BaMn$_2$Bi$_2$(101) slab (space group I4/mmm, #139), 4.3 Å thick | DFT-PBEsol (remark: not the ground state) | work function φ 3.86 eV
SrAu$_2$AgAl$_2$, slab model of the (11$\bar{2}$0) surface, ~9 Å thick, outermost Ag replaced by Mg | DFT (r2SCAN) | work function φ 3.85 eV
Ta$_2$Nb$_2$Ru(110) slab (space group I4/mmm, #139), 9.0 Å thick | vdW-DF3-opt1 | work function φ 4.65 eV
CaNbO$_3$(11$\bar{2}$0) slab (space group R3c, #161), 11.1 Å thick | DFT (r2SCAN) | work function φ 3.07 eV
PtPdIn(010) slab (space group C2/m, #12), 6.2 Å thick | DFT (r2SCAN) | work function φ 4.65 eV
CrIr$_2$Pd(11$\bar{2}$0) slab (space group R$\bar{3}$m, #166), 13.4 Å thick | hybrid DFT (HSE06) | work function φ 4.73 eV
NbIr$_5$Ga$_4$(110) slab (space group P4/mmm, #123), 8.3 Å thick | r²SCAN+D3(BJ)+SOC | work function φ 4.89 eV
W2IrRh (space group I4/mmm), (100) surface, 3.9 Å film | DFT-PBEsol | work function φ 4.62 eV